NaGaIrO5 [C2/c] by r²SCAN+rVV10 => mass density 6.33 g/cm3, cohesive energy 4.62 eV per atom
BaBi2O6 [P-31m] by GGA-PBE => mass density 6.66 g/cm3, energy relative to competing phases -26 meV atom⁻¹, cohesive energy 4.22 eV per atom
C2 Cl3 N1 S2 [No. 2] by r²SCAN+D4 => mass density 2.09 g/cm3, energy relative to competing phases 174 meV atom⁻¹
Cl10 Ni2 Pd3 [No. 12] by r²SCAN+U+rVV10 => mass density 4.15 g/cm3, energy relative to competing phases 43 meV atom⁻¹